r2SCAN+rVV10 gives layered hexagonal phase of AlN containing magnesium at 8.33% and hafnium at 8.33% of the cation sites, constrained to stay flat (in-plane cell vectors of the wurtzite phase's (0001) plane scaled by -2% biaxial strain, one special quasi-random Al<sub>40</sub>Mg<sub>4</sub>Hf<sub>4</sub>N<sub>48</sub> cell) a mean atomic charge of Al from Bader analysis of 2.52 e, a mean atomic charge of Mg from Bader analysis of 1.69 e, a mean atomic charge of Hf from Bader analysis of 2.32 e and a mean atomic charge of N from Bader analysis of -2.44 e. r2SCAN+rVV10 predicts that layered hexagonal phase of AlN containing indium at 12.5% and yttrium at 12.5% of the cation sites, constrained to stay flat (relaxed lattice parameters and positions (zero stress), one Al<sub>36</sub>In<sub>6</sub>Y<sub>6</sub>N<sub>48</sub> SQS, no configurational averaging) has a mean atomic charge of Al from Bader analysis of 2.51 e, a mean atomic charge of Y from Bader analysis of 1.97 e, a mean atomic charge of In from Bader analysis of 1.61 e and a mean atomic charge of N from Bader analysis of -2.33 e. r2SCAN+rVV10 predicts that (Al, Nb):HfO<sub>2</sub>, antipolar orthorhombic Pbca, Al/(all cations) = 6.25%, Nb/(all cations) = 6.25% (polar-phase (001) in-plane lattice, ε<sub>∥</sub> = +2%, this phase in its lowest-energy epitaxial orientation, single quasirandom Hf<sub>28</sub>Al<sub>2</sub>Nb<sub>2</sub>O<sub>64</sub> supercell) has a mean atomic charge of Al from Bader analysis of 2.59 e, a mean atomic charge of Hf from Bader analysis of 2.73 e, a mean atomic charge of Nb from Bader analysis of 2.88 e and a mean atomic charge of O from Bader analysis of -1.36 e.